Calculated properties

Ti5SiSb3 (Pnma)
functional: r²SCAN
remark: the magnetic order is undecided
magnetic moment: 0.02 μB per atom

Sr6Hf4Ti5O24 (Cm)
functional: r²SCAN
volume: 12.7 Å³ per atom

BeGa2GeAs4 (I-42m)
functional: r²SCAN
volume: 21.2 Å³ per atom

In3As2 (P-3m1)
functional: r²SCAN+rVV10
magnetic moment: 0.00 μB per atom

Li3Ca9Nd3Mg34Zn9 (R3m)
functional: r²SCAN
formation energy: -0.14 eV per atom

KInTe2 (R-3m)
functional: HSE
calculated band gap: 0.95 eV

W2NiRu(101) (P4/mmm), spin-paired calculation
functional: r²SCAN
surface energy: 3.26 J/m²

Sr3TeSe2 (Immm)
functional: r²SCAN+rVV10
calculated band gap: 2.25 eV

Be2GaSi2N5(10-3) (P2_1)
functional: r²SCAN
surface energy: 2.16 J/m²

GaAlSb2 (I-42d)
functional: evGW0
calculated band gap: 1.61 eV

Bi12In19IrO48 (P1)
functional: r²SCANh
calculated band gap: 2.32 eV

CsCu2Sb (C2/m)
functional: vdW-DF3-opt2
density: 5.34 g/cm³
energy above competing phases: 138 meV/atom
states at Fermi level: 0.40 per eV per atom

Co3Si (Fm-3m)
functional: r²SCAN
density: 7.99 g/cm³
energy above competing phases: -1 meV/atom
cohesive energy: 4.95 eV/atom
states at Fermi level: 0.70 per eV per atom

Bi3FeO7 (P2_1)
functional: r²SCAN+U+rVV10
volume: 13.7 Å³ per atom

rhodonite (manganese(II) metasilicate)
functional: r²SCAN+U
remark: the magnetic order is undecided
largest atomic moment: 4.26 μB
magnetisation: 0.20 T
lead of parallel spins over the best other order: -6 meV per magnetic atom

Zr4W5Mo3 (R-3m)
functional: r²SCAN
volume: 18.4 Å³ per atom

La3RuPt2In3 (Pnma)
functional: r²SCAN
density: 9.81 g/cm³
energy above competing phases: 21 meV/atom
cohesive energy: 4.95 eV/atom
states at Fermi level: 0.56 per eV per atom

Ca2SnS4 (Pbam)
functional: HSE
calculated band gap: 1.68 eV
experiment: Ca2SnS4 (orthorhombic): band gap 2.32 eV

Ca20Si8O33(CO3)3 (P1)
functional: BEEF-vdW
density: 2.84 g/cm³

Na3Y4AgSe4S4 (Cm)
functional: the study of doping limits (r²SCAN, against HSE06's band edges)
p-type doping limit above the valence-band top: 0.78 eV
n-type doping limit below the conduction-band bottom: 1.30 eV
lower doping limit: 0.78 eV

NaTlSnO4 (Pnma)
functional: r²SCAN
magnetic moment: 0.00 μB per atom

MgAl3SnN5 (I-4)
functional: r²SCAN
bulk modulus: 175 GPa

chalcopyrite zinc silicon diphosphide
functional: HSE06 with spin-orbit coupling
excess of the least direct gap over the band gap by HSE06 with spin-orbit coupling: 0.00 eV
narrowing of HSE06's band gap by spin-orbit coupling: 0.01 eV

SrPtF6 (R-3)
functional: r²SCAN0
magnetic moment: 0.00 μB per atom

NaBiSiO5 (Pna2_1)
functional: r²SCAN
formation energy: -1.89 eV per atom

Bi3TeS2(0001) (P-3m1)
functional: r²SCAN+rVV10
surface energy: 0.15 J/m²

Ca3AgO (Pm-3m)
functional: r²SCAN
density: 3.65 g/cm³
energy above competing phases: 74 meV/atom
cohesive energy: 3.74 eV/atom
states at Fermi level: 0.40 per eV per atom

VO[BO2F(OH)] (P-1)
functional: r²SCAN+U+rVV10
calculated band gap: 2.58 eV

HfV(PO4)3 (R-3)
functional: r²SCAN
shear modulus: 44 GPa
Young's modulus: 106 GPa

Ba2SrB2N4 (Fd-3m)
functional: HSE
calculated band gap: 3.06 eV

Sc2AsP(100) (I4_1/amd)
functional: r²SCAN
work function: 4.32 eV

Cu6Al7GeO15(OH) (Pm)
functional: r²SCAN+U+rVV10
magnetic moment: 0.00 μB per atom